First-principles data

Zr6FeCo5 (Cmmm) was studied in PBEsol+SOC, where its density of electronic states g(E) within roughly 0.4 eV on either side of the Fermi level equals 0.925 states/eV per atom, its highest spin magnetic moment among all atomic sites equals 1.003 μB and its maximum absolute local orbital moment equals 0.055 μB. Within DFT (r2SCAN), a neutral Y vacancy defect (next to 3 As and 3 S) in Y6As2PS3 (P-1) (36-atom cell) is found to have an average outward movement of the atoms coordinating the defect site of 0.030 angstrom and a max. displacement of host atoms of 0.086 angstrom. Within DFT (PBEsol), a (11-20)-oriented Ti3NiS6 surface (R-3) (8.6 Å film) is found to have a surface energy per unit area of 0.74 J m⁻². Ga substituting for Ge in V4GeSe8 (F-43m) (1 in 4) was studied in PBEsol+DMFT, where its largest long-lived d-shell local moment in the paramagnetic state equals 1.525 μB and its max. instantaneous d moment equals 2.277 μB. Within DFT (r2SCAN), Cd substituting for In in InGa5BAs7 (R3m) (1 in 4) (remark: doubtful: the moment doesn't fit the electron count, so bands are partly filled on this k-mesh) is found to have a computed gap between the highest occupied and lowest unoccupied levels of 0.000 eV. Ti substituting for Zr in HfZr2NbN4 (P4/mmm) (1 in 8) was studied in optB88-vdW (remark: doubtful: it includes the strain energy of another functional's geometry), where its substitution energy E_sub equals 0.17 eV. Within hybrid DFT (HSE06), P substituting for Se in Cd3Zn3S4Se2 (P-4m2) (1 in 4) (remark: doubtful: a hybrid seldom loses a moment, so this one has probably kept a false state from its start) is found to have a computed largest E_g near the Fermi energy of 1.664 eV, a computed gap between the highest occupied and lowest unoccupied levels of 0.000 eV, a total spin moment per cell of 0.000 μB and a highest spin magnetic moment among all atomic sites of 0.000 μB. Within DFT (r2SCAN), a neutral B vacancy (10-fold site) in Mn5B3 (Fmmm) (32-atom cell) is found to have a density of electronic states g(E) within roughly 0.4 eV on either side of the Fermi level of 0.499 states/eV per atom, a spin polarization P close to the Fermi level of 18.04 %, a total spin moment per cell of 35.96 μB and a highest spin magnetic moment among all atomic sites of 2.524 μB.